DFT results

P-doped Σ13 (510)[001] symmetric tilt GB in fcc Cu, solute coverage 1.02 atoms/nm²; GGA-PBEsol (remark: the same calculation in r2SCAN missed its lab check); min. E_seg, E(most stable segregation site) − E(most stable site in bulk Cu): -0.74 eV